First-principles data

crystal  space group  method  electronic contribution to the dielectric constant from r2SCAN  measured
Cs2Rb2PdTe2Cl2  Cmmm, #65  DFT (r2SCAN)  4.93  -
Tl2CuVTe4  Fddd, #70  DFT (r2SCAN)  12.19  -
MgPdTeO6  P-31c, #163  DFT (r2SCAN)  5.04  -
ordered GeTe0.4S1.6  I-4, #82  DFT (r2SCAN)  6.05  -
CaMgC3  P2_1/m, #11  DFT (r2SCAN)  6.97  -
perovskite YGaO3  Pnma  DFT (r2SCAN)  4.19  -
HgIn2GaSnP5  P2_1, #4  DFT (r2SCAN)  10.57  -
Cu3POSe3  Cm, #8  DFT (r2SCAN)  9.00  -
LiInO2 (lithium indate)  Fd-3m, #227  DFT (r2SCAN)  3.74  -
TaNCl2  C2/m, #12  DFT (r2SCAN)  4.93  -
ZrOSe  P2_13, #198  DFT (r2SCAN)  8.25  -
La2SmO3I3  Cmme, #67  DFT (r2SCAN)  4.28  -
Mg3Hg4Cd8SnS16  Pm  DFT (r2SCAN)  5.94  -
HgCdBe2Se4  I-4  DFT (r2SCAN)  6.98  -
Rb2Y3BO4N2  R-3m, #166  DFT (r2SCAN)  3.68  -
BaVO2(AsO4)  P2_1/c, #14  DFT (r2SCAN)  3.57  -
WMoAs4Te4  Pmma  DFT (r2SCAN)  13.51  -
Tl9GaTi3O12  P1, #1  DFT (r2SCAN)  5.49  -
ordered Ba0.5Sr0.5O  R-3m, #166  DFT (r2SCAN)  3.75  -
RaWS4  P4/nbm, #125  DFT (r2SCAN)  4.01  -
CsCdAs  P6_3/mmc, #194  DFT (r2SCAN)  12.66  -
TlNdS2  R-3m, #166  DFT (r2SCAN)  6.67  -
V2O5 (vanadia)  P4/n, #85  DFT (r2SCAN)  5.51  V2O5 (Pmmn): electronic permittivity = 4
BiZn7O3F13  P-1, #2  DFT (r2SCAN)  3.14  -